Computed values

We ran r2SCAN ΔSCF on r2SCAN+rVV10 geometries on a surface Pd atom (bonded to 2 H and 9 Pd; 0.1 Å above the adsorbate-free surface's top heavy atom) beside reacted H2 (split into 2 × H (on Pd)) on clean Pd(111) surface (adsorbed at an areal density of 0.95/nm²) (remark: other products may be lower) and found that its core-level Pd 3d5/2 binding energy (from the Fermi level, calibrated to one measured line) is 335.28 eV, its core-level Pd 3d5/2 binding-energy shift (relative to the substrate's own line) is 0.19 eV, its initial-state part of the Pd 3d5/2 shift (relative to the substrate's own line) is -0.17 eV and its final-state (screening) part of the Pd 3d5/2 shift (relative to the substrate's own line) is 0.36 eV.